Simulation summary

1. CH3CH(CH2)OH* dissociation to CH3CH(CH)OH* + H* at the (111) surface of rhodium: harmonic transition-state theory on optB88-vdW//rev-vdW-DF2 (remark: the same calculation in rev-vdW-DF2 missed its lab check on barriers) log10 k_fwd (s⁻¹) at 200 °C 9.1, log10 k_fwd (s⁻¹) at 300 °C 9.8, log10 k_fwd (s⁻¹) at 400 °C 10.2, log10 of the reverse rate constant in s⁻¹ at 300 °C, per site at unit coverages 8.0